Simulation summary

| formula | case | theory | remark | result |
|---|---|---|---|---|
| hydroxylated monoclinic HfO2(-111), with 2.3 terminal OH and 2.3 bridging OH per nm² | reaction O-H* + Ru(EtCp)2 → O-Ru(EtCp)* + EtCpH (Ru(EtCp)2 = bis(ethylcyclopentadienyl)ruthenium) at a full inhibitor layer of (dimethylamino)trimethylsilane (bound by SiMe3(NMe2) + H* → SiC3H9* + C2H7N; 3.1 per nm²), 1.31 nm² cell | r²SCAN+rVV10 | not checked against measurements; crowded by its periodic images; from a constrained structure, not a true saddle | reaction barrier from the adsorbed state 6.22 eV |
| NH/TiN(111) (1 ML, adsorbed at the next-layer N sites) | reaction N-H* + Hf(NEtMe)4 → N-Hf(NEtMe)3* + HNEtMe (Hf(NEtMe)4 = tetrakis(ethylmethylamido)hafnium), A = 1.47 nm² per cell | optB88-vdW//r²SCAN+rVV10 | r2SCAN+rVV10 missed its lab check on barriers; from a constrained structure, not a true saddle | reaction barrier from the adsorbed state 1.11 eV; saddle-point energy relative to the isolated reactants -0.07 eV |
| SiO₂(101) (α-cristobalite, 4.9 Si-H/nm²) | reaction Mo(PhEt)2 → Mo(PhEt)* + PhEt (Mo(PhEt)2 = bis(ethylbenzene)molybdenum), A = 1.63 nm² per cell | r²SCAN+rVV10 | this method missed its lab check on barriers; a lower path may exist; from a constrained structure, not a true saddle | reaction barrier from the adsorbed state 2.53 eV; saddle-point energy relative to the isolated reactants 1.94 eV |
| OH- and H-passivated Si(100)-(2×1) with one of each on every dimer and the OH groups lined up on a single side of the row | reaction Si-H* + MoCl5 → Si-Cl* + MoHCl4 at a full inhibitor layer of (dimethylamino)trimethylsilane (bound by SiMe3(NMe2) + H* → SiC3H9* + C2H7N; 3.4 per nm²), less one molecule per cell,, A = 1.18 nm² per cell | rev-vdW-DF2//r²SCAN+rVV10 | not checked against measurements; an electron may have moved between the precursor and the surface; an unconfirmed saddle | reaction barrier from the adsorbed state 1.52 eV |